First-principles data

r²SCAN+U run on monoclinic CrC2O4 (#12) finished: net magnetization = 0.00 μ_B/atom
r²SCAN+U+rVV10 run on K2CuFeCl6 (P4/m) (remark: the magnetic order is undecided) finished: net magnetization = 0.00 μ_B/atom
HSE06 run on triclinic K4MnPd3F12 (#2) finished: net magnetization = 0.15 μ_B/atom
PBEsol run on cubic Mg3Co8Ni12B6 (#225) (remark: the magnetic order is undecided) finished: net magnetization = 0.27 μ_B/atom
r2SCAN run on cubic La2FeGa6 (#225) finished: net magnetization = 0.28 μ_B/atom
r²SCAN+D4 run on orthorhombic POIBr2 (#62) finished: net magnetization = 0.00 μ_B/atom
PBE run on hexagonal AuVS2 (#194) finished: net magnetization = 0.00 μ_B/atom
r²SCAN+rVV10 run on tetragonal MnHfN2 (#141) finished: net magnetization = 1.11 μ_B/atom
r2SCAN run on tetragonal BaZnSn2 (#129) finished: net magnetization = 0.00 μ_B/atom
r²SCAN+rVV10 run on La5Sb3 (P63/mcm) (remark: the magnetic order is undecided) finished: net magnetization = 0.21 μ_B/atom
r2SCAN run on Cs3Sr2Cl7 (I4/mmm) finished: net magnetization = 0.00 μ_B/atom
r2SCAN run on Y6NiGa2 (Immm) finished: net magnetization = 0.00 μ_B/atom
HSE06 run on PtSi4P2 (Cm) finished: net magnetization = 0.00 μ_B/atom
r2SCAN run on tetragonal Ti2AgSi (#123) finished: net magnetization = 0.00 μ_B/atom
r²SCAN+rVV10 run on tetragonal ZrCuSiP (#129) finished: net magnetization = 0.00 μ_B/atom
r2SCAN run on orthorhombic CaThF6 (#51) finished: net magnetization = 0.00 μ_B/atom